Task: estimate the r2SCAN+rVV10 result for RbCaICl2 in Cmcm.
Answer: calculated E_gap 4.3 eV

Q: What does HSE06 with spin-orbit coupling give for rock-salt silver(I) chloride?
A: The calculated E_gap is 2.4 eV.
In experiments on it, the band gap is 3.25 eV.

Task: estimate the HSE result for InMgPO₄ in R-3.
Answer: calculated E_gap 3.8 eV

Q: What does r2SCAN+rVV10 give for Ir3Te4 in C2/m?
A: The calculated E_gap is 0.0 eV.

Task: estimate the r2SCAN+rVV10 result for MgBe2P2 in P-3m1.
Answer: calculated E_gap 1.0 eV

Task: estimate the HSE result for LaBa₂N₂Cl in P-3m1.
Answer: calculated E_gap 1.6 eV

Task: estimate the DD-r2SCANH with spin-orbit coupling result for clinopyroxene CaZnGe2O6 in C2/c.
Answer: calculated E_gap 6.0 eV

Q: What does r²SCAN give for Al₂RaF₈ in I-42m?
A: The calculated E_gap is 7.9 eV.

Q: What does HSE give for NaCs₂SbF₆ in Fm-3m?
A: The calculated E_gap is 5.5 eV.

Task: estimate the GGA-PBEsol result for Mg3Ti3C2O4 in P-3m1.
Answer: calculated E_gap 0.0 eV

Q: What does rev-vdW-DF2 give for Al₂I₃Br₃ in Cm?
A: The calculated E_gap is 2.1 eV.

Task: estimate the HSE result for Te3O5F2 in P21.
Answer: calculated E_gap 4.3 eV

Q: What does HSE give for Tl3PbBr5 in P212121?
A: The calculated E_gap is 3.7 eV.

Q: What does HSE give for AgRhC₂O₆ in P-3c1?
A: The calculated E_gap is 3.9 eV.

Q: What does r2SCAN+rVV10 give for Ag2VO4 in I-42m?
A: The calculated E_gap is 0.0 eV.

Task: estimate the r2SCAN+rVV10 result for Zr₂CaCF₄ in P-3m1.
Answer: calculated E_gap 0.0 eV

Task: estimate the r2SCAN+rVV10 result for RbGeS₂ in C2/m.
Answer: calculated E_gap 2.1 eV

Q: What does r²SCAN give for CuMn₂LiAs₂ in P4₂/nmc?
A: The calculated E_gap is 0.5 eV.

Q: What does r2SCAN+rVV10 give for Tl₂BaSe in P4/mmm (no spin)?
A: The calculated E_gap is 0.0 eV.

Q: What does HSE give for LaSeBr in Pnma?
A: The calculated E_gap is 3.1 eV.

Task: estimate the r2SCAN+rVV10 result for ZrTiCu in I4mm.
Answer: calculated E_gap 0.0 eV

Task: estimate the r²SCAN result for TlNa₂BO₃ in P2₁/m.
Answer: calculated E_gap 3.1 eV

Task: estimate the HSE result for Ta₄Sc₂O₂Se₁₁ in P-1.
Answer: calculated E_gap 1.1 eV

Q: What does HSE give for TcLuSrH₆ in P3m1?
A: The calculated E_gap is 2.1 eV.